Calculated properties

AgAl(001) slab (I4_1/amd, no. 141), 12.5 Å thick layer / r2SCAN meta-GGA (remark: doubtful: it includes the strain energy of another functional's geometry) / surface energy: 1.11 J/m2
NbN (I41md), (110) surface, 4.1 Å film / BLYP (remark: doubtful: it includes the strain energy of another functional's geometry) / surface energy: 2.12 J/m2
ThBi2(100) slab (P4/nmm, no. 129), 11.3 Å thick layer / DFT (PBEsol) / surface energy: 1.01 J/m2
W2AlSi3(110) slab (P4mm, no. 99), 4.6 Å thick layer / DFT (PBE) / surface energy: 2.07 J/m2
PtGa(001) slab (P2_13, no. 198), 9.9 Å thick layer / DFT (PBEsol) (remark: doubtful: it includes the strain energy of another functional's geometry) / surface energy: 1.30 J/m2
HfZrRu2Sb2 (R3m), (11-20) surface, 6.6 Å film / DFT (PBE) (remark: doubtful: it includes the strain energy of another functional's geometry) / surface energy: 1.48 J/m2
ordered In0.5Al0.5P0.5Sb0.5(11-20) slab (P3m1, no. 156), 8.5 Å thick layer / SevenNet-0 (machine-learned potential) / surface energy: 0.28 J/m2
MnP-type rhodium monogermanide(100) slab, 11.3 Å thick layer / DFT (PBE) (remark: doubtful: it includes the strain energy of another functional's geometry) / surface energy: 1.92 J/m2
InAlN2 (P3m1), (11-20) surface, 6.7 Å film / PBEsol+D3 (remark: doubtful: it includes the strain energy of another functional's geometry) / surface energy: 1.78 J/m2
Mn2Fe3(010) slab (Fmmm, no. 69), 5.9 Å thick layer / PET-OMat-S (machine-learned potential) / surface energy: 2.45 J/m2
MoCo2B4(001) slab (Immm, no. 71), 12.4 Å thick layer / PET-OMat-S (machine-learned potential) / surface energy: 2.28 J/m2
KH2N(100) slab (P4_2/ncm, no. 138), 12.4 Å thick layer / DFT (PBEsol) / surface energy: 0.11 J/m2
ordered Sn0.5Ge0.5O2(001) slab (P2_1/c, no. 14), 10.2 Å thick layer / r2SCAN meta-GGA (remark: doubtful: it includes the strain energy of another functional's geometry) / surface energy: 1.68 J/m2
chalcopyrite silver selenogallate(110) slab (I-42d, no. 122), 8.6 Å thick layer / PBEsol+D3(BJ) (remark: doubtful: it includes the strain energy of another functional's geometry) / surface energy: 0.58 J/m2
NiAs-type IrSn(11-20) slab (P6_3/mmc, no. 194), 4.0 Å thick layer / DFT (PBE) / surface energy: 1.41 J/m2
PdNi(11-20) slab (R-3m, no. 166), 5.4 Å thick layer / DFT (PBEsol) (remark: doubtful: it includes the strain energy of another functional's geometry) / surface energy: 2.07 J/m2
NbWMo (Cmcm), (001) surface, 6.8 Å film / DFT (PBE) / surface energy: 2.90 J/m2
PbF2 (plumbous fluoride) (P4_12_12, no. 92), (001) slab, 12.1 Å thick layer / r2SCAN meta-GGA / surface energy: 0.35 J/m2
B20 manganese silicide(001) slab, 6.7 Å thick layer / DFT (PBEsol) / surface energy: 2.45 J/m2
hexagonal PtPb(10-10) slab, 15.2 Å thick layer / DFT (PBE) / surface energy: 0.59 J/m2
cristobalite-type germanium(IV) oxide(001) slab (P4_12_12, no. 92), 9.1 Å thick layer / PW91 (remark: doubtful: it includes the strain energy of another functional's geometry) / surface energy: 1.39 J/m2
bcc elemental iron(111) slab (Im-3m, no. 229), 8.9 Å thick layer / EAM (force field) / surface energy: 2.00 J/m2; vs measured: Fe (δ, Im-3m): mean surface energy = 1.91 J/m² (at melting point, in argon, zero creep)
Ruddlesden-Popper Ba2RuO4(001) slab, 13.3 Å thick layer / DFT (PBE) / surface energy: 0.39 J/m2
ordered Ge0.5Si0.5O2(010) slab (P2_1/c, no. 14), 8.6 Å thick layer / DFT (PBE) (remark: doubtful: it includes the strain energy of another functional's geometry) / surface energy: 0.85 J/m2
A-type scandium sesquioxide(0001) slab, 5.6 Å thick layer / rigid-ion Morse (force field) / surface energy: 0.53 J/m2
ordered CuIn0.5Al1.5(110) slab (Fmm2, no. 42), 4.3 Å thick layer / PBEsol+D3(BJ) (remark: doubtful: it includes the strain energy of another functional's geometry) / surface energy: 1.60 J/m2
CaCuP(11-20) slab (P6_3/mmc, no. 194), 8.0 Å thick layer / DFT (PBEsol) / surface energy: 1.24 J/m2
MgPbO3(11-20) slab (R3c, no. 161), 8.1 Å thick layer / MACE-MPA-0+D3(BJ) (machine-learned potential) / surface energy: 1.36 J/m2
W2MoSi6(001) slab (C222, no. 21), 13.2 Å thick layer / DFT (PBE) (remark: doubtful: it includes the strain energy of another functional's geometry) / surface energy: 2.03 J/m2
NiTeSe(11-20) slab (P3m1, no. 156), 3.7 Å thick layer / DFT (PBEsol) / surface energy: 0.55 J/m2
ordered Li2Si0.5Ge0.5O3(010) slab (Cm, no. 8), 4.7 Å thick layer / MACE-MPA-0 (machine-learned potential) / surface energy: 0.62 J/m2
Ti3CN2(10-10) slab (P-3m1, no. 164), 7.8 Å thick layer / DFT-LDA (remark: doubtful: it includes the strain energy of another functional's geometry) / surface energy: 3.71 J/m2